| crystal | case | theory | remark | ZPE contribution to the surface reaction barrier E_a, referenced to the adsorbed reactant [eV] | ZPE contribution to the saddle-point energy relative to the separated reactants [eV] | change in the pre-reaction adsorption energy on including ZPE [eV] | zero-point vibrational contribution to the energy of reaction, from isolated reactants to isolated products [eV] |
|---|---|---|---|---|---|---|---|
| α-cristobalite SiO2(101) with 4.9 single silanols per nm² | reaction O-Co(C5H5)* + HCOOH → O-Co(O2CH)* + CpH (co-reactant's ligand exchange; following O-H* + CoCp2 → O-Co(C5H5)* + CpH; the grafted Co is bonded to one O and one OH of the surface), 1.63 nm² cell | r2SCAN+rVV10 | its electronic state is in doubt; the reference surface isn't in its lowest form | -0.17 | -0.09 | 0.08 | -0.03 |